First-principles data

r2SCAN+rVV10 run on one Rh atom on free-standing graphene with a divacancy, at the transition state for passing through (remark: the spin state depends on the k-mesh) finished: Hirshfeld spin population of Rh, N↑ − N↓ = 0.30 μ_B, total magnetic moment = 0.99 μ_B